Calculated properties

We ran transition-state theory on PBE0-D3(BJ) on r2SCAN+rVV10 geometries on one Ne atom in non-crystalline ZnSnO3 (remark: not checked against measurements; a learned potential made the glass; uncertain by an order of magnitude or more; a real film may be far more permeable; in some cells the energy may include a settling of the glass, or the gas only turns or shifts at the saddle) and found that its log10 of the permeability in mol/(m s Pa) (dilute gas, 25 °C, median over 3 cells) is -55.2, its log10 of the permeability in mol/(m s Pa) (dilute gas, 200 °C, median over 3 cells) is -39.9 and its log10 of the permeability in mol/(m s Pa) (dilute gas, 400 °C, median over 3 cells) is -32.1.
We ran ωB97X-D3(BJ) on the reactant complex of the gas-phase protolysis Sc(CH3O)2Cl + CH3OH → Sc(CH3O)3 + HCl (singlet) and found that its entropy at 298 K and 1 bar relative to the separated reactants is -148.2 J/(mol K) and its total Hirshfeld charge on the first reactant's atoms is -0.26 e.
We ran DD-r2SCAN on the ruthenium interstitial in 4H-SiC (total spin moment of 1 μB in the +1 charge state and 0 μB in the 0 charge state, with a metastable structure in the 0 charge state) (remark: one charge is never the lowest (negative U); a lower electronic state was found; such values missed their lab check) and found that its emission width at 0 K (hole capture at charge 0) is 0.37 eV.
When a single Ni adatom on monolayer h-BN under 3% of biaxial tension is calculated with transition-state theory on rev-vdW-DF2 with r2SCAN+rVV10's prefactor (remark: the same calculation in r2SCAN+rVV10 missed its lab check on barriers), the rate per path of hopping in the easiest direction (25 °C) is 1.1e+06 s⁻¹, the rate per path of hopping in the easiest direction (100 °C) is 2.2e+07 s⁻¹, the rate per path of hopping in the easiest direction (250 °C) is 6.2e+08 s⁻¹ and the rate per path of hopping in the easiest direction (400 °C) is 4e+09 s⁻¹.
When one additional B atom incorporated in an amorphous Ti35Si22N43 matrix (averaged over structural models, ZPE neglected) is calculated with RPBE on rescaled r2SCAN geometries (remark: not checked against measurements; a most stable site has a host atom moved to another place, and a lower one may have been missed; a learned potential made the glass), the solution energy at the most stable site (per atom, from α-rhombohedral B) is -0.12 eV.
We ran HISS on oxygen-vacancy–sulfur complex near the interface of an amorphous HfO2 film on amorphous SiO2 (d_int = 0.3 Å (in a-HfO2, from interface #1)) (remark: one site in one model; not checked against measurements) and found that its binding energy (positive if bound) relative to a free S atom (charge +1 before and after) is 3.30 eV, its binding energy (positive if bound) relative to a free S atom (charge 0 before and after) is 4.85 eV and its binding energy (positive if bound) relative to a free S atom (Fermi level at the CBM of amorphous HfO2) is 5.50 eV.
We ran r2SCAN meta-GGA on Ga:Hf0.75Zr0.25O2 in the non-polar Pbcn phase, with Ga on 12.5% of cation sites and compensating V_O on 3.12% of O sites (fully relaxed, single Hf21Zr7Ga4O62 SQS) (remark: not checked against measurements) and found that its energy relative to the polar Pca21 phase is 29.4 meV per formula unit.
When a Ga atom (bonded to 4 O; 2.66 Å from the defect) at interstitial H (charge -1; as a hydroxyl; nearest metals Ga at 2.5 Å, Zn at 2.6 Å, Ga at 2.7 Å, Zn at 2.7 Å and Zn at 2.7 Å) in amorphous ternary oxide containing gallium and zinc in a mole ratio of 1 to 2 is calculated with HSE06 on r2SCAN geometries (remark: such values missed their lab check; a learned potential made the glass; metals trap two of the electrons, and in HSE06 such forms are almost never as stable as charge +1; the sign means little, as η is near 1), the quadrupole coupling C_Q of ⁷¹Ga is 13.8 MHz.